orthorhombic ReP2 in Pnnm was studied in PBE, where its net magnetization equals 0.00 μ_B/atom.
Within r2SCAN, cubic La3RuTl in Pm-3m is found to have a V/N of 32.5 Å³/atom.
Within PBEsol with ACBN0's U's, monoclinic AgO in P21/c is found to have an average p-shell U value of the most electronegative anion from the ACBN0 functional of 3.2 eV.
Within r2SCAN, orthorhombic ThCo2B2 in Fddd is found to have a ρ_calc of 9.83 g/cm3, a crystal binding energy relative to isolated atoms of 5.99 eV atom⁻¹ and an electronic density of states at the Fermi level N(E_F) of 0.505 per eV per atom.
Within r2SCAN, orthorhombic ZrAu3 in Pmmn is found to have a ΔH_f of -0.55 eV atom⁻¹.
TlZnPO4 in P21 was studied in r2SCAN, where its ion-clamped dielectric constant (r²SCAN) equals 3.28.
orthorhombic YTiB4 in Immm was studied in r2SCAN, where its V/N equals 10.3 Å³/atom.
Within r2SCAN, cubic VCoGa8 in Pm-3m is found to have a ρ_calc of 6.37 g/cm3, an energy above the lowest-energy combination of other phases of -9 meV/atom, a crystal binding energy relative to isolated atoms of 3.39 eV atom⁻¹ and an electronic density of states at the Fermi level N(E_F) of 0.22 per eV per atom.